DFT results

Ti6Sn2O in I4/mmm by r2SCAN meta-GGA => number of electrons in occupied 2p states per O atom 5.0, centre of gravity of the occupied O 2p states with respect to the Fermi energy -7.22 eV
cubic CaNi₄Sn₁₂ in Im3̄ by r2SCAN meta-GGA => number of electrons in occupied 3d states per Ni atom 8.9, centre of gravity of the occupied Ni 3d states with respect to the Fermi energy -2.08 eV, number of electrons in occupied 5s states per Sn atom 1.6, centre of gravity of the occupied Sn 5s states with respect to the Fermi energy -7.03 eV, number of electrons in occupied 5p states per Sn atom 2.6, centre of gravity of the occupied Sn 5p states with respect to the Fermi energy -2.94 eV
monoclinic At₄U in C2/m by r2SCAN+rVV10 => number of electrons in occupied 6d states per U atom 2.4, occupied U 6d band centre relative to the VBM -2.88 eV, number of electrons in occupied 5f states per U atom 2.9, occupied U 5f band centre relative to the VBM -0.53 eV, number of electrons in occupied 6p states per At atom 5.1, occupied At 6p band centre relative to the VBM -1.74 eV
monoclinic C₃Nb₂Sn₃Ta₄ in C2/c by r2SCAN meta-GGA => number of electrons in occupied 5d states per Ta atom 4.0, centre of gravity of the occupied Ta 5d states with respect to the Fermi energy -3.63 eV, number of electrons in occupied 4d states per Nb atom 4.2, centre of gravity of the occupied Nb 4d states with respect to the Fermi energy -3.33 eV, number of electrons in occupied 5s states per Sn atom 1.4, centre of gravity of the occupied Sn 5s states with respect to the Fermi energy -8.22 eV
tetragonal Ba₂In₃Pd₄Zn in P4̄m2 by r2SCAN meta-GGA => number of electrons in occupied 5p states per Ba atom 6.0, centre of gravity of the occupied Ba 5p states with respect to the Fermi energy -13.67 eV, number of electrons in occupied 4d states per Pd atom 9.5, centre of gravity of the occupied Pd 4d states with respect to the Fermi energy -2.91 eV, number of electrons in occupied 3d states per Zn atom 10, centre of gravity of the occupied Zn 3d states with respect to the Fermi energy -7.22 eV
tetragonal BiSc₅Sn₂ in I4/mcm by r2SCAN meta-GGA => number of electrons in occupied 6s states per Bi atom 1.7, centre of gravity of the occupied Bi 6s states with respect to the Fermi energy -11.60 eV, number of electrons in occupied 6p states per Bi atom 4.0, centre of gravity of the occupied Bi 6p states with respect to the Fermi energy -3.22 eV
monoclinic Ba₂InIrO₆ in C2/m by r2SCAN meta-GGA => number of electrons in occupied 5d states per Ir atom 6.3, occupied Ir 5d band centre relative to the VBM -4.53 eV, number of electrons in occupied 2p states per O atom 5.0, occupied O 2p band centre relative to the VBM -3.43 eV
orthorhombic Ni₅PtTi₂ in Pbam by r2SCAN meta-GGA => number of electrons in occupied 3d states per Ti atom 2.9, centre of gravity of the occupied Ti 3d states with respect to the Fermi energy -3.42 eV, number of electrons in occupied 3d states per Ni atom 8.8, centre of gravity of the occupied Ni 3d states with respect to the Fermi energy -2.64 eV, number of electrons in occupied 5d states per Pt atom 8.9, centre of gravity of the occupied Pt 5d states with respect to the Fermi energy -4.93 eV
Fe2CoRuP2 in Pmc21 by r2SCAN meta-GGA => number of electrons in occupied 3d states per Fe atom 6.9, centre of gravity of the occupied Fe 3d states with respect to the Fermi energy -2.66 eV, number of electrons in occupied 3d states per Co atom 7.9, centre of gravity of the occupied Co 3d states with respect to the Fermi energy -2.44 eV, number of electrons in occupied 4d states per Ru atom 7.3, centre of gravity of the occupied Ru 4d states with respect to the Fermi energy -3.06 eV
monoclinic La₄RhRu in P2₁/c by r2SCAN meta-GGA => number of electrons in occupied 5d states per La atom 2.0, centre of gravity of the occupied La 5d states with respect to the Fermi energy -1.84 eV, number of electrons in occupied 4f states per La atom 0.2, centre of gravity of the occupied La 4f states with respect to the Fermi energy -2.00 eV, number of electrons in occupied 4d states per Ru atom 7.4, centre of gravity of the occupied Ru 4d states with respect to the Fermi energy -2.14 eV
monoclinic CuMnTe₄ in P2/m by r2SCAN+rVV10 => number of electrons in occupied 3d states per Cu atom 9.7, centre of gravity of the occupied Cu 3d states with respect to the Fermi energy -3.50 eV, number of electrons in occupied 3d states per Mn atom 5.4, centre of gravity of the occupied Mn 3d states with respect to the Fermi energy -3.49 eV, number of electrons in occupied 5s states per Te atom 1.9, centre of gravity of the occupied Te 5s states with respect to the Fermi energy -11.58 eV
Sc3TiGa4 in Pmma by r2SCAN meta-GGA => number of electrons in occupied 3d states per Sc atom 1.9, centre of gravity of the occupied Sc 3d states with respect to the Fermi energy -1.99 eV, number of electrons in occupied 3d states per Ti atom 2.9, centre of gravity of the occupied Ti 3d states with respect to the Fermi energy -1.52 eV, number of electrons in occupied 4s states per Ga atom 1.2, centre of gravity of the occupied Ga 4s states with respect to the Fermi energy -6.79 eV